First-principles data

Crystal	System	Method	Remark	Result
gaseous WOBr4	10 Pa partial pressure, N2 buffer gas at 100 Pa	unimolecular rate theory on ωB97M-V//PBE0-D3(BJ)	this method missed its lab check on main-group rates	log10 of an upper bound on the total one-step unimolecular decomposition rate in s⁻¹ (100 °C) -7.7; log10 of an upper bound on the total one-step unimolecular decomposition rate in s⁻¹ (200 °C) -3.2; log10 of an upper bound on the total one-step unimolecular decomposition rate in s⁻¹ (300 °C) -0.5; log10 of an upper bound on the total one-step unimolecular decomposition rate in s⁻¹ (400 °C) 1.3; temperature at which an upper bound on the total one-step unimolecular decomposition rate reaches 0.01 s⁻¹ 240 °C
gaseous WOF2	10 Pa in 100 Pa of N2	unimolecular rate theory on ωB97M-V//PBE0-D3(BJ)	this method missed its lab check on main-group rates; the fastest channel needs a change of spin, so may be far slower	log10 of an upper bound on the total one-step unimolecular decomposition rate in s⁻¹ (100 °C) -67.4; log10 of an upper bound on the total one-step unimolecular decomposition rate in s⁻¹ (200 °C) -50.4; log10 of an upper bound on the total one-step unimolecular decomposition rate in s⁻¹ (300 °C) -39.3; log10 of an upper bound on the total one-step unimolecular decomposition rate in s⁻¹ (400 °C) -31.6
gaseous Ru(CH2CHCHCH2)(CO)3	10 Pa partial pressure, N2 buffer gas at 100 Pa	unimolecular rate theory on ωB97M(2)//PBE0-D3(BJ)	the same calculation in ωB97M-V missed its lab check on main-group rates	log10 of an upper bound on the total one-step unimolecular decomposition rate in s⁻¹ (100 °C) -6.0; log10 of an upper bound on the total one-step unimolecular decomposition rate in s⁻¹ (200 °C) -0.8; log10 of an upper bound on the total one-step unimolecular decomposition rate in s⁻¹ (300 °C) 2.5; log10 of an upper bound on the total one-step unimolecular decomposition rate in s⁻¹ (400 °C) 4.7; temperature at which an upper bound on the total one-step unimolecular decomposition rate reaches 0.01 s⁻¹ 170 °C
gaseous Rh(cod)Cp	10 Pa in 100 Pa of N2, cod: 1,5-cyclooctadiene	unimolecular rate theory on CCSD(T)//PBE0-D3(BJ)	the same calculation in ωB97M-V missed its lab check on main-group rates; faster routes may be missing; the fastest channel needs a change of spin, so may be far slower	log10 of an upper bound on the total one-step unimolecular decomposition rate in s⁻¹ (100 °C) -33.8; log10 of an upper bound on the total one-step unimolecular decomposition rate in s⁻¹ (200 °C) -22.4; log10 of an upper bound on the total one-step unimolecular decomposition rate in s⁻¹ (300 °C) -15.0; log10 of an upper bound on the total one-step unimolecular decomposition rate in s⁻¹ (400 °C) -9.7; temperature at which an upper bound on the total one-step unimolecular decomposition rate reaches 0.01 s⁻¹ 635 °C
gaseous cyclo[C(CH3)CH2CH2CHCHCH]	10 Pa partial pressure, N2 buffer gas at 100 Pa	unimolecular rate theory on CCSD(T)//PBE0-D3(BJ)	the same calculation in ωB97M-V missed its lab check on main-group rates; faster routes may be missing	log10 of an upper bound on the total one-step unimolecular decomposition rate in s⁻¹ (100 °C) -27.7; log10 of an upper bound on the total one-step unimolecular decomposition rate in s⁻¹ (200 °C) -18.3; log10 of an upper bound on the total one-step unimolecular decomposition rate in s⁻¹ (300 °C) -12.1; log10 of an upper bound on the total one-step unimolecular decomposition rate in s⁻¹ (400 °C) -7.8; temperature at which an upper bound on the total one-step unimolecular decomposition rate reaches 0.01 s⁻¹ 600 °C
gaseous CH3CCH	10 Pa partial pressure, N2 buffer gas at 100 Pa	unimolecular rate theory on ωB97M(2)//PBE0-D3(BJ)	the same calculation in ωB97M-V missed its lab check on main-group rates; faster routes may be missing	log10 of an upper bound on the total one-step unimolecular decomposition rate in s⁻¹ (100 °C) -37.2; log10 of an upper bound on the total one-step unimolecular decomposition rate in s⁻¹ (200 °C) -25.9; log10 of an upper bound on the total one-step unimolecular decomposition rate in s⁻¹ (300 °C) -18.6; log10 of an upper bound on the total one-step unimolecular decomposition rate in s⁻¹ (400 °C) -13.6
gaseous cyclo[C(CH2CH3)(SiH3)CHCHCHCH]	10 Pa partial pressure, N2 buffer gas at 100 Pa	unimolecular rate theory on r2SCAN-D4//PBE0-D3(BJ)	the same calculation in ωB97M-V missed its lab check on main-group rates; faster routes may be missing	log10 of an upper bound on the total one-step unimolecular decomposition rate in s⁻¹ (100 °C) -15.3; log10 of an upper bound on the total one-step unimolecular decomposition rate in s⁻¹ (200 °C) -7.7; log10 of an upper bound on the total one-step unimolecular decomposition rate in s⁻¹ (300 °C) -2.7; log10 of an upper bound on the total one-step unimolecular decomposition rate in s⁻¹ (400 °C) 0.8; temperature at which an upper bound on the total one-step unimolecular decomposition rate reaches 0.01 s⁻¹ 320 °C
gaseous cyclo[C(O)CH2CHCHCHCHCHCH]	10 Pa partial pressure, N2 buffer gas at 100 Pa	unimolecular rate theory on CCSD(T)//PBE0-D3(BJ)	the same calculation in ωB97M-V missed its lab check on main-group rates; faster routes may be missing; a species has a lower, rearranged form	log10 of an upper bound on the total one-step unimolecular decomposition rate in s⁻¹ (100 °C) -34.8; log10 of an upper bound on the total one-step unimolecular decomposition rate in s⁻¹ (200 °C) -24.0; log10 of an upper bound on the total one-step unimolecular decomposition rate in s⁻¹ (300 °C) -16.9; log10 of an upper bound on the total one-step unimolecular decomposition rate in s⁻¹ (400 °C) -11.9; temperature at which an upper bound on the total one-step unimolecular decomposition rate reaches 0.01 s⁻¹ 755 °C